First-principles data

| Compound | Symmetry | Method | Largest ω_LO among the polar modes [1/cm] |
|---|---|---|---|
| Sr6CaHf(BO3)6 | R-3 | r²SCAN | 1379 |
| ordered Hg0.5Zn0.5Se | P-4m2, no. 115 | r²SCAN and r²SCAN+rVV10 | 223 |
| C10H10BaO8S2 | C2/c | r²SCAN and r²SCAN+rVV10 | 3638 |
| orthopyroxene zinc metasilicate | - | r²SCAN | 1137 |
| fischesserite Ag3AuSe2 | - | r²SCAN | 214 |
| CuCo4InSe8 | F-43m, no. 216 | r²SCAN | 294 |
| Cu3VTe2S2 | Cmm2, no. 35 | r²SCAN | 439 |
| CuInAl4S8 | R3m, no. 160 | r²SCAN | 459 |
| Mg2SnSiN4 | I-42m, no. 121 | r²SCAN | 864 |
| Sr3Mn2O6 | I4/mmm, no. 139 | r²SCAN+U and HSE06 | 731 |
| CuPdO2 | Pmna, no. 53 | r²SCAN and HSE06 | 659 |
| CuIn5Te8 | P-42m, no. 111 | r²SCAN and r²SCAN+rVV10 | 191 |